Compound & System & Method & Remark & Result \\
\hline
single Co adatom on 3% biaxially tensile-strained Rh(111) & - & transition-state theory on r2SCAN+rVV10 with PBEsol's prefactor & not checked against measurements; the slab's magnetism may be an artefact; only a scale, as the barrier is under 3 kT & rate per path of hopping in the easiest direction (400 °C) 2.3e+11 s⁻¹ \\
gaseous GeCpCl3 & name: trichloro(cyclopentadienyl)germane & G0W0@ωB97X-D3(BJ)//ωB97X-D3(BJ) & - & binding energy of occupied level 13 (counted from the highest, with levels of like energy grouped) 18.4 eV; binding energy of occupied level 14 (counted from the highest, with levels of like energy grouped) 18.9 eV \\